Calculated properties

## calcium monosilicide (CaSi), thin film exposing the (001) face, film thickness ~8 Å
DFT-PBE results
density of states N(E) averaged over approximately EF ± 0.2 eV: 0.494 states/eV per atom